## vacancy-compensated Co-doped Pca2₁ Hf$_{0.5}$Zr$_{0.5}$O$_{2}$, Co on 9.38% of cation sites and vacancies on 4.69% of O sites, zero pressure, one Zr$_{15}$Hf$_{14}$Co$_{3}$O$_{61}$ SQS
HSE results
remark: not checked against measurements
calculated electronic band gap (counting any defect levels): 4.0 eV

## [AlMe2(OiPr)]2 adsorbed on hydroxylated α-Al2O3(0001), with 15.3 bridging OH per nm², coverage 0.73 per nm², intact
r2SCAN+rVV10 results
closest-contact distance between adsorbate H and surface O atoms not bonded to each other: 2.37 Å
largest change in aluminum-oxygen bond length on adsorption: 0.011 Å

## m-ZrO$_{2}$($\bar{1}$11) fluorinated to 18.0 F per nm², reaction Zr* + 4 F* + 2 CH4(g) → Zr vacancy + ZrF2(CH3)2(g) + 2 HF(g) at a top Zr atom (originally bonded to already come out onto the surface, 6.4 Å from its site, and has 6 F), on a reconstructed surface, cell area 1.33 nm²
r2SCAN+rVV10 results
remark: this method missed its lab check on which materials etch; the surface has many rebuilt forms, and lower ones may exist; the surface is metastable, as it has a lower form
overall ΔE per removed atom: 7.40 eV

## Sn(NMe2)4 adsorbed on Si(100)-(2×1), with one H on each dimer atom, coverage 0.85 per nm², reacted: split into SnC6H18N3 (on Si) and C2H6N (on Si), 1 Sn-N bond opened
ωB97M-V//r2SCAN+rVV10 results
remark: not checked against measurements; other products may be lower
reactive adsorption energy from the gas (negative if exothermic): -1.40 eV

## single Co atom on unsupported single-vacancy (SV) graphene, one C removed and the 3 vacancy-edge atoms exchanged for N
HSE06+rVV10 on r2SCAN+rVV10 geometries results
remark: the same calculation in r2SCAN+rVV10 missed its lab check
E$_{bind}$ at the most favourable binding site, free-atom reference, positive when bound: 4.18 eV
energy of the transition state for crossing the sheet, with the free atom as zero: -2.46 eV
energy at the most stable site relative to an adatom on the pristine sheet: -3.91 eV
energy of the penetration transition state referenced to the adatom on the pristine sheet: -2.19 eV

## gaseous NiF3⁻, anion of: nickel trifluoride
ωB97M-V//ωB97X-D3(BJ) results
multiplicity of the most stable spin state: 3

## BaGe (Cmcm), axes c < a < b
RPBE + Boltzmann transport with electron-phonon scattering results
remark: the same calculation in r2SCAN missed its lab check on Hall coefficients for a constant mean free path; so anisotropic that a polycrystal's value can lie far from the mean
ordinary R$_{H}$ at 295 K (H ∥ a, low-field limit, negative if electron-like): -21.1 ×10⁻¹⁰ m³/C
initial slope dρ_H/dB of the ordinary Hall resistivity for B ∥ b at 295 K (negative if electron-like): -9.90 ×10⁻¹⁰ m³/C
ordinary Hall coefficient R$_{0}$ in the low-field limit (T = 295 K, H ∥ c, negative for electrons): -42.5 ×10⁻¹⁰ m³/C
ordinary R$_{H}$ at 295 K (low-field limit, directional average, negative if electron-like): -24.5 ×10⁻¹⁰ m³/C
295 K Hall mobility calculated from directional means (phonon scattering only): 41 cm²/(V s)

## Pt$_{2}$Si (I4/mmm), missing Pt atom
RPBE + dilute-defect thermodynamics results
remark: the same calculation in r2SCAN missed its lab check on diffusion in compounds
effective defect formation energy E$_{f}$,eff from the local Arrhenius slope of concentration at 300 °C, stoichiometric compound: 1.05 eV
E$_{f}$^eff (300 °C, 0.2 at.% excess Pt): 1.57 eV
E$_{f}$^eff (300 °C, 0.2 at.% excess Si): 0.16 eV

## gas-phase reaction Ta(NEtMe)5 + H2S → Ta(NEtMe)4(SH) + HNEtMe
transition-state theory on PBE0-D3(BJ) results
remark: not checked against measurements; the barrier from the reactants' complex may be much higher
log10 k$_{eff}$ (s⁻¹) per molecule at 100 Pa co-reactant pressure and 200 °C: -0.6
log10 k$_{eff}$ (s⁻¹) per molecule at 100 Pa co-reactant pressure and 300 °C: -0.2
log10 k$_{eff}$ (s⁻¹) per molecule at 100 Pa co-reactant pressure and 400 °C: 0.1

## amorphous SiO$_{2}$ with a surface F density of 4.1 nm⁻², reaction aniline → NHPh* + H* (by N-H scission, opening one of the surface's Si-O bonds), 1.45 nm² supercell
rev-vdW-DF2//r2SCAN+rVV10 results
remark: not checked against measurements; one patch of a glass that a learned potential made; the slab has a lower form
ΔE$_{rxn}$ (separated reactants → adsorbed products): -0.21 eV

## initially clean AlN(10$\bar{1}$0) with 1.1 adsorbed HF molecules per nm², reaction HF(g) → HF(surface, split or whole), 0.93 nm² surface cell
rev-vdW-DF2//r2SCAN+rVV10 results
remark: not checked against measurements
mean ΔE$_{rxn}$ from zero up to this coverage: -3.42 eV

## Si dangling bond (backed by two Ge and one Si) with added Cl near the interface of HfO2/SiO2 on Si0.75Ge0.25(001) strained to Si, in Si$_{0.75}$Ge$_{0.25}$, 0.6 Å from interface 4 (lower (001) face of Si$_{0.75}$Ge$_{0.25}$, against SiO$_{2}$)
HISS results
remark: one site in one model; shallow levels aren't counted; a lower structure may be missing
q (E$_{VBM}$ ≤ E$_{F}$ ≤ E$_{CBM}$, Si$_{0.75}$Ge$_{0.25}$): 0.00 e

## fluorite-type NbH$_{2}$ (Fm$\bar{3}$m)
PBEsol + Boltzmann transport with electron-phonon scattering results
remark: the same calculation in r2SCAN missed its lab check
electron-phonon resistivity ρ$_{e}$-ph at T = 295 K: 10.8 μΩ·cm
carrier mean free path of the electrons at 295 K, as the ρλ product over the electron-phonon resistivity: 7.45 nm

## gaseous RuCl2(CO)4, name: tetracarbonyldichlororuthenium
ωB97X-D3(BJ) results
largest C–Ru–Cl bond angle: 177 degrees
angle between two Ru–Cl bonds: 91 degrees

## β1-NiZn (P4/mmm), r2SCAN lattice parameters and atomic positions
GGA-PBEsol results
ρ₀λ product along a (constant mean free path approximation): 13.2 ×10⁻¹⁶ Ω m²
resistivity–mean free path product for transport along c, constant-λ approximation: 6.33 ×10⁻¹⁶ Ω m²
constant-mean-free-path ρλ (harmonic mean over the three principal axes): 9.69 ×10⁻¹⁶ Ω m²

## In-Ga-Zn oxide (amorphous, 1:1:4 metal atomic ratio), Zn atom (bonded to 4 O; 2.40 Å from the defect) at interstitial H (charge +1; as a hydroxyl; nearest metals Zn at 2.3 Å, Zn at 2.4 Å, Zn at 2.4 Å, In at 2.5 Å and Zn at 2.6 Å)
r²SCAN results
remark: such values missed their lab check; a learned potential made the glass; includes a lasting rearrangement of the glass
electric quadrupole interaction constant C_Q(⁶⁷Zn): 21.1 MHz
η (EFG): 0.41